Computed values

Rb2MgO2 [Ibam]
functional: AM05
directional harmonic mean hole mass ⟨1/mh*⟩⁻¹: 2.101 mₑ

Zr3N [R-3c]
functional: r2SCAN
electronic DOS in a window of about ±0.2 eV centered on the Fermi energy: 0.758 states/eV per atom

trinickel silicide [Pm-3m]
functional: PBEsol
mean atomic volume: 10.4 A^3/atom

RbInC2O6 [R-3]
functional: LDA
mean atomic volume: 13.5 A^3/atom

Cu2Zn3O5 [R3m]
functional: PBEsol
remark: without LO-TO splitting
highest-frequency Γ mode without LO–TO splitting: 505 cm-1

Ge2ZrTiO8 [Cmm2]
functional: MS-PBEl
mean atomic volume: 10.7 A^3/atom

HfTiC2 [Pmmn]
functional: r2SCAN
mean atomic volume: 11.4 A^3/atom

Ca2Rh3Pt2B4 [Fmmm]
functional: SevenNet-0 (machine-learned potential)
lowest optical phonon frequency at Γ (imaginary shown as negative): 75.28 cm-1

Cd6Se3STe2 [C2]
functional: BEEF-vdW
mean atomic volume: 32.0 A^3/atom

gallium(III) sulfide [Pbcn]
functional: PBEsol
calculated bandgap: 0.58 eV
experiment: Ga2S3 (Cc): band gap = 3.2 eV

Ca4AsTe2Cl [I4/mmm]
functional: r2SCAN
ε(0): 16.6

K2PbSnBi2 [P3m1]
functional: PBEsol+D3(BJ)
lowest optical phonon frequency at Γ (imaginary shown as negative): 30.71 cm-1

SiWO5 [Amm2]
functional: optB86b-vdW
electronic DOS in a window of about ±0.2 eV centered on the Fermi energy: 0.155 states/eV per atom

Zr3Ti2Ag [P4/mmm]
functional: SCAN
electronic DOS in a window of about ±0.4 eV centered on the Fermi energy: 1.089 states/eV per atom

Bi3O4Cl [P4/mmm], in the unit cell of Bi3O4Br
functional: r²SCAN+D4
lowest optical phonon frequency at Γ (imaginary shown as negative): 52.45 cm-1
⟨ε∞⟩: 5.577
long-wavelength refractive index n∞ averaged over polarisation directions: 2.362
extraordinary minus ordinary refractive index: -0.168

RbKAu2Se2 [P-3m1]
functional: optPBE-vdW
remark: without LO-TO splitting
highest-frequency Γ mode without LO–TO splitting: 130 cm-1

Al2SeSTe [Cc]
functional: PBEsol
remark: doubtful
average electron effective mass: 0.40 mₑ

BaEu4Ca [P4/mmm]
functional: SevenNet-0 (machine-learned potential)
GH: 6.24 GPa
E_Hill: 16.21 GPa
elastic stiffness c11: 22.40 GPa
elastic stiffness c12: 5.78 GPa
elastic stiffness c13: 11.42 GPa
elastic stiffness c33: 19.82 GPa

CaLaPdZn2 [C2]
functional: HISS
mean atomic volume: 23.1 A^3/atom

PbB2SiO6 [R-3]
functional: PBEsol
directional harmonic mean hole mass ⟨1/mh*⟩⁻¹: 1.439 mₑ
GH: 65.77 GPa
E_Hill: 171.0 GPa
elastic stiffness c11: 345.9 GPa
elastic stiffness c12: 93.20 GPa

TiRuAl2 [F-43m]
functional: PBEsol
mean atomic volume: 14.1 A^3/atom

CsSbS2 [R3m]
functional: r2SCAN
lowest optical phonon frequency at Γ (imaginary shown as negative): -40.05 cm-1
⟨ε∞⟩: 7.860
long-wavelength refractive index n∞ averaged over polarisation directions: 2.804

HfIrCuIn [F-43m]
functional: HSE12s+SOC
electronic DOS in a window of about ±0.2 eV centered on the Fermi energy: 0.531 states/eV per atom
average Fermi velocity: 4.761 10⁵ m/s

Cd4SSe3 [P-4m2]
functional: PBEsol
mean atomic volume: 27.3 A^3/atom